First-principles data

| Crystal | Symmetry | Theory | Result |
|---|---|---|---|
| orthorhombic GaMo₃N₅ | Cmcm | r2SCAN | mass density 7.60 g/cm3; energy above the convex hull of competing phases 125 meV atom⁻¹; crystal binding energy relative to isolated atoms 5.31 eV per atom; DOS(EF) 0.07 per eV per atom |
| triclinic RuSiO₅ | P1 | r2SCAN+rVV10 | mass density 4.24 g/cm3; energy above the convex hull of competing phases 53 meV atom⁻¹; crystal binding energy relative to isolated atoms 5.48 eV per atom |